r²SCAN+rVV10 run on LaMgBi2 in P4/nmm finished: density = 8.10 g/cm³, energy above competing phases = 48 meV/atom, cohesive energy = 3.53 eV/atom, states at Fermi level = 0.36 per eV per atom
r²SCAN run on monoclinic NbFeO₄ in C2/m, no. 12 finished: density = 4.62 g/cm³, energy above competing phases = -4 meV/atom, cohesive energy = 6.14 eV/atom
r²SCAN run on PtAu3Ga2 in P4/mmm finished: density = 15.67 g/cm³, energy above competing phases = 139 meV/atom, cohesive energy = 3.76 eV/atom, states at Fermi level = 0.29 per eV per atom
r²SCAN run on hexagonal Rh₅Mo in P6̄2m, no. 189 finished: density = 12.14 g/cm³, energy above competing phases = 16 meV/atom, cohesive energy = 5.64 eV/atom, states at Fermi level = 1.06 per eV per atom
r²SCAN run on trigonal SnPbO₄ in P3₁21, no. 152 finished: density = 6.54 g/cm³, energy above competing phases = 378 meV/atom, cohesive energy = 3.95 eV/atom
r²SCAN+rVV10 run on orthorhombic InSiAs in Imm2, no. 44 finished: density = 4.80 g/cm³, energy above competing phases = 93 meV/atom, cohesive energy = 3.66 eV/atom
r²SCAN run on cubic NaB₆ in Pm3̄m, no. 221 finished: density = 2.04 g/cm³, energy above competing phases = 37 meV/atom, cohesive energy = 5.52 eV/atom, states at Fermi level = 0.15 per eV per atom; vs experiment: NaB6 (phase not stated): density = 2.12 g/cm³ (300 K, pycnometric)
vdW-DF-cx run on monoclinic Rh₃LaBa₇ in Cm, no. 8 finished: density = 5.03 g/cm³, energy above competing phases = 57 meV/atom, states at Fermi level = 0.70 per eV per atom
r²SCAN run on cubic Zn₇Ag in Fm3̄m, no. 225 finished: density = 8.07 g/cm³, energy above competing phases = 51 meV/atom, cohesive energy = 1.62 eV/atom, states at Fermi level = 0.31 per eV per atom
r²SCAN run on hexagonal Ru₂TmBa₃O₉ in P6₃/mmc, no. 194 finished: density = 7.15 g/cm³, energy above competing phases = -3 meV/atom
r²SCAN run on Hf3ZrO in C2/c finished: density = 11.55 g/cm³, energy above competing phases = 14 meV/atom, cohesive energy = 6.71 eV/atom, states at Fermi level = 0.456 per eV per atom
r²SCAN run on orthorhombic PbCa₂O₄ in Pbam, no. 55 finished: density = 6.04 g/cm³, energy above competing phases = -41 meV/atom, cohesive energy = 4.98 eV/atom
r²SCAN run on tetragonal Ga₃PdSm in I4̄m2, no. 119 finished: density = 8.32 g/cm³, energy above competing phases = 30 meV/atom, states at Fermi level = 0.35 per eV per atom
r²SCAN+U run on triclinic Cr₈O₂₁ in P1, no. 1 finished: density = 3.07 g/cm³, energy above competing phases = 37 meV/atom
r²SCAN run on orthorhombic Sn₃Cu₂Ca₂ in Cmcm, no. 63 finished: density = 5.79 g/cm³, energy above competing phases = 42 meV/atom, cohesive energy = 3.52 eV/atom, states at Fermi level = 0.35 per eV per atom
r²SCAN run on monoclinic Zr₄ScN₅ in C2/m, no. 12 finished: density = 6.69 g/cm³, energy above competing phases = 9 meV/atom, cohesive energy = 7.08 eV/atom, states at Fermi level = 0.29 per eV per atom